First-principles data

HfRuTiN3 (Imm2), (010) surface, 4.1 Å film / GGA-PBEsol / electronic density of states near the Fermi level (within about 0.2 eV) 0.718 states/eV per atom
Ni₂InBi (Pmn2₁), (100)-oriented surface, t_film = 6.0 Å / GGA-PBEsol / electronic density of states near the Fermi level (within about 0.2 eV) 0.702 states/eV per atom